With LDA, we obtain for YbAu$_2$ (space group P6/mmm) a density of states within about 0.2 eV of the Fermi energy of 1.630 states/eV per atom and a mean magnitude of the group velocity on the Fermi surface of 1.733 10⁵ m/s.
Calculations on Mo$_2$TiS$_6$ (space group P-31m) with LDA yield a density of states within about 0.2 eV of the Fermi energy of 0.512 states/eV per atom.
With HSE06, we obtain for Hf$_5$Zn$_2$Al (space group I4/mmm) (at the lattice parameters of Ti$_5$Zn$_2$Al) a density of states within about 0.2 eV of the Fermi energy of 0.578 states/eV per atom.
Calculations on Zr$_2$MnZn (space group P4/mmm) (P = 7.5 GPa) with PBEsol yield a density of states within about 0.2 eV of the Fermi energy of 0.736 states/eV per atom and a mean magnitude of the group velocity on the Fermi surface of 3.620 10⁵ m/s.
Calculations on WSi (space group P2$_1$3) ([111] axis strained uniaxially by +1.5%) with PBEsol yield a density of states within about 0.2 eV of the Fermi energy of 0.586 states/eV per atom, an energy relative to the unstrained structure of 3.441 meV per atom and a uniaxial stress (tension positive) of 5.176 GPa.
Calculations on Mo$_3$Pt$_2$NiSi$_3$ (space group P3m1) with r2SCAN yield a density of states within about 0.2 eV of the Fermi energy of 0.543 states/eV per atom, a G$_{VRH}$ of 32.24 GPa, a Hill Young's modulus E$_H$ of 91.49 GPa, a stiffness matrix element C11 of 223.6 GPa, a stiffness matrix element C12 of 185.2 GPa and a stiffness matrix element C13 of 147.8 GPa.
Calculations on TiIr (space group P4/mmm) (-1.6% uniaxial strain along [110]) with r2SCAN yield a density of states within about 0.2 eV of the Fermi energy of 0.875 states/eV per atom, a mean magnitude of the group velocity on the Fermi surface of 4.562 10⁵ m/s, an energy relative to the unstrained structure of 2.120 meV per atom and a uniaxial stress (tension positive) of -2.997 GPa.
Calculations on tantalum disulphide (space group R-3m) ([11-20] axis strained uniaxially by -2%) with r²SCAN+D3(BJ) yield a density of states within about 0.2 eV of the Fermi energy of 0.478 states/eV per atom, a mean magnitude of the group velocity on the Fermi surface of 5.533 10⁵ m/s, an energy relative to the unstrained structure of 4.173 meV per atom and a uniaxial stress (tension positive) of -3.403 GPa.
Calculations on PtCo$_2$Ni$_2$Al$_5$ (space group R3m) with HSE06 yield a density of states within about 0.2 eV of the Fermi energy of 0.145 states/eV per atom.
Calculations on Zr$_2$AuAl (space group I4/mmm) with HSE06 yield a density of states within about 0.2 eV of the Fermi energy of 0.695 states/eV per atom and a mean magnitude of the group velocity on the Fermi surface of 5.627 10⁵ m/s.
With BLYP, we obtain for InMn2Rh3 (space group P4/mmm) (-0.8% uniaxial strain along [001]) a density of states within about 0.2 eV of the Fermi energy of 0.630 states/eV per atom, a spin polarisation near the Fermi level of 70.68 % and a maximum local spin moment of 3.409 Bohr magnetons.
With MS0, we obtain for Ti$_2$W$_7$ (space group P-3m1) ([1-100] axis strained uniaxially by +2.4%) a density of states within about 0.2 eV of the Fermi energy of 0.673 states/eV per atom.
With SCAN+rVV10, we obtain for Sc$_3$Pt$_2$Ga (space group Immm) ((010) in-plane biaxial strain of -1%) a density of states within about 0.2 eV of the Fermi energy of 0.521 states/eV per atom.
With LDA, we obtain for PdNiAu$_6$ (space group I4/mmm) ((001) in-plane biaxial strain of -1%) a density of states within about 0.2 eV of the Fermi energy of 0.525 states/eV per atom.
Calculations on Zr$_3$MoC$_4$ (space group I4/mmm) (at the lattice parameters of Ti$_3$MoC$_4$) with PBEsol yield a density of states within about 0.2 eV of the Fermi energy of 0.307 states/eV per atom.
Calculations on Nb2ReS4Se2 (space group P3m1) with optB88-vdW yield a density of states within about 0.2 eV of the Fermi energy of 0.872 states/eV per atom and a maximum local spin moment of 0.195 Bohr magnetons.